1. hydroxylated (101) face of α-cristobalite (SiO<sub>2</sub>) bearing 4.9 Q³ silanols per nm², etch step (*O)SiF3 + HCl(g) → *OH + SiClF3(g) (HCl breaking the last Si-O back bond), computational cell spanning 1.63 nm² in the surface plane: HSE06-D3(BJ)//r2SCAN+rVV10 with a CCSD(T) cluster correction (remark: not checked against measurements) adsorption energy before reaction (negative if bound) -0.40 eV, reaction energy (from the separated reactants to the separated products) 0.64 eV, reaction energy (from the separated reactants to the adsorbed products, before desorption) 0.31 eV, desorption energy of the gaseous product 0.33 eV
2. diamond cubic Si, substitutional gallium neighboring substitutional indium, charge -1, spin 1/2, about C3v symmetry, nucleus: In with 3 Si at 2.52 Å and 1 Ga at 2.68 Å, part of the defect, 2.68 Å from the atom with the most spin: r2SCAN on HSE06 geometries net spin on the atom (in its Voronoi cell) 0.214 electrons